Simulation summary

Formula, Symmetry, Functional, Bulk modulus [GPa]
BaPtZnAl2, I4mm, PBEsol, 67
Sr3Al2SnGe, Imm2, SevenNet-l3i5 (machine-learned potential), 34
AlPt2Si2, C2/m, MACE-MPA-0 (machine-learned potential), 166
AuAlSe2, P2/c, SevenNet-0 (machine-learned potential), 50